We ran HISS on near-interface C interstitial in nitrided SiO₂/4H-SiC on the polar faces (1.2 Å into the amorphous SiO2 from interface 1, the Si face, (0001), of 4H-SiC against nitrided SiO2, bonded to 1 C + 1 H at charge +2, bonded to 1 C + 1 H + 2 Si at charge -2) (remark: one site in one model; the defect moves or rebonds away from this site; the same calculation in HSE06 missed its lab check) and found that its Et − Ev (+1/0), 4H-SiC is 1.38 eV and its Et − Ev (0/-2), 4H-SiC is 3.57 eV.